Cu2HgO4 (I41/amd), neutral H interstitial, 28-atom cell, from the pure elements | DFT (LDA) (remark: doubtful: it includes the strain energy of another functional's geometry) | formation energy: -1.42 eV
Ta₂Co₃Al₃ (P-4m2), point defect Ga(Co) (next to 4 Al, 4 Co and 4 Ta), substituted fraction x = 1/12 | DFT (r2SCAN) | density of electronic states g(E) within roughly 0.4 eV on either side of the Fermi level: 0.605 states/eV per atom | spin polarization near the Fermi level: -24.38 % | total spin magnetic moment of the cell: 18.69 μ_B | maximum atom-resolved spin moment: 1.630 μ_B
Ta2WMoN4 (P2/m), neutral Mo vacancy, 32-atom cell | DFT (r2SCAN) | density of electronic states g(E) within roughly 0.4 eV on either side of the Fermi level: 0.320 states/eV per atom
HfSnS₂Te₂ (P2/m) | HSE06+D3(BJ) | density of electronic states g(E) within roughly 0.2 eV on either side of the Fermi level: 0.110 states/eV per atom
Ca4ZnAl (P4/mmm), (110) surface, 7.8 Å film | DFT (PBEsol) (remark: doubtful) | density of electronic states g(E) within roughly 0.2 eV on either side of the Fermi level: 0.834 states/eV per atom
NaScTiSnO₆ (R3) | DSH | calculated bandgap energy: 6.29 eV
rock-salt strontium monoxide, point defect Ir(Sr), substituted fraction x = 1/27 | DFT (PBEsol) | total spin magnetic moment of the cell: 1 μ_B | maximum atom-resolved spin moment: 0.727 μ_B
Cu₇Al (R-3m) | hybrid DFT (HSE06) | density of electronic states g(E) within roughly 0.2 eV on either side of the Fermi level: 0.222 states/eV per atom
cubic dilithium sulfide(1 1 0) slab, 16.0 Å slab | DFT (r2SCAN) | IP: 5.67 eV
Mg₂LaAs₂ (P-3m1), point defect Sr(La), substituted fraction x = 1/9 | DFT (r2SCAN) | density of electronic states g(E) within roughly 0.4 eV on either side of the Fermi level: 0.322 states/eV per atom
Ca₂NF (calcium nitride fluoride) (Fd-3m) | hybrid DFT (HSE06) | lattice parameter a: 9.966 Å | calculated density: 3.037 g/cm3 | mean nearest-neighbour distance: 2.441 Å | separation of the closest pair of atoms: 2.386 Å
TaNb₇P₈ (Cmm2), point defect O(P) (site 3 of 5), 12.5% O doping | r2SCAN+SOC | density of electronic states g(E) within roughly 0.4 eV on either side of the Fermi level: 0.326 states/eV per atom
Zr₂TiMoC₄ (C2/m), neutral point defect Zr(Ti), pure-element reservoirs, 32-atom supercell | DFT (PBEsol) | formation energy: 0.22 eV
AgBiOSe(1 0 1) slab (P4/nmm), 7.3 Å slab | r2SCAN+D3(BJ)-ATM | IP: 5.02 eV
TlI-type thallium monobromide, 2D slab, layer count 4 | DFT (LDA) | IP: 5.39 eV
PdGa₅ (I4/mcm), point defect Ni(Pd), substituted fraction x = 1/4 | DFT (r2SCAN) | substitutional energy: 0.43 eV
Fe₁₃Ge₃ (Pm-3m) | hybrid DFT (HSE06) | density of electronic states g(E) within roughly 0.4 eV on either side of the Fermi level: 0.338 states/eV per atom | spin polarization near the Fermi level: -31.36 % | maximum atom-resolved spin moment: 3.116 μ_B
CaAuBi₂ (I4/mmm) | DFT (PBEsol) (remark: without LO-TO splitting) | maximum zone-center phonon frequency (no LO-TO splitting): 173 1/cm
Ta₇Mo (Pmmm), point defect Nb(Ta) (site 4 of 5), substituted fraction x = 1/28 | hybrid DFT (HSE06) | density of electronic states g(E) within roughly 0.4 eV on either side of the Fermi level: 0.907 states/eV per atom
W7Co6 (R-3m), (10-11) surface, 8.1 Å film | r2SCAN+rVV10 | vacuum work function: 4.72 eV
La₂BiO₅ (C2), neutral point defect V(La) (site 3 of 4), pure-element reservoirs, 32-atom supercell | r2SCAN+D3(BJ)-ATM (remark: doubtful: it includes the strain energy of another functional's geometry) | formation energy: 12.26 eV
LaRuIn(10-10) slab (P-62m), 12.9 Å slab | DFT (r2SCAN) | surface energy γ: 0.97 J/m^2
Ru₂CoNi₂Al₅ (P4mm), neutral point defect V(Co), 40-atom supercell | r2SCAN+rVV10 | density of electronic states g(E) within roughly 0.4 eV on either side of the Fermi level: 0.393 states/eV per atom | spin polarization near the Fermi level: 3.68 % | total spin magnetic moment of the cell: 1.134 μ_B | maximum atom-resolved spin moment: 0.781 μ_B
GaSn₂Bi(1 1 0) slab (I-42d), 6.8 Å slab | WC | vacuum work function: 4.15 eV
Rh (elemental rhodium), (0 0 1) facet, 17.0 Å slab | optB88-vdW | density of electronic states g(E) within roughly 0.2 eV on either side of the Fermi level: 1.408 states/eV per atom
PtAl4Ge (P4/mmm), (101) surface, 3.4 Å film | DFT (r2SCAN) | mean nearest-neighbour distance: 2.466 Å | z_max − z_min of the slab's atomic positions: 1.345 Å | separation of the closest pair of atoms: 2.411 Å
Mn₄GaGe (Cmcm) | optPBE-vdW | magnetization M: 1.88 μB per atom
Ag₂HgGeS₃Te(0 1 0) slab (Cm), 4.0 Å slab | hybrid DFT (HSE06) | calculated bandgap energy: 2.57 eV
CoCu4, (0001) film, about 10 Å thick ({111} on the underlying cubic axes), with Ag for the outermost Cu | rVV10+SOC | density of electronic states g(E) within roughly 0.2 eV on either side of the Fermi level: 0.517 states/eV per atom | maximum atom-resolved spin moment: 1.534 μ_B | max. abs. orbital moment on a single atom: 0.062 μ_B
LaYMn₂Al₆ (Fm-3m) | PET-OMat-S (machine-learned potential) | shear modulus (VRH average): 51.02 GPa | E_VRH: 127.0 GPa | ω_max(Γ) of the simulation cell: 499.4 1/cm | ΔE_mix vs. Pm-3m LaMnAl₃ and Pm-3m YMnAl₃: 3.021 meV atom⁻¹ | VRH Poisson's ratio: 0.245 | longitudinal sound velocity vl (polycrystalline): 5.934 km/s
HfTi2SnS8 (P3m1), As substituting for S (site 6 of 8), 1 in 24 | HSE06+D3(BJ) (remark: doubtful) | substitutional energy: 2.51 eV
Al₂SbBi(1 1 0) slab (I-42d), 4.4 Å slab | sX-LDA | calculated lowest direct bandgap: 1.690 eV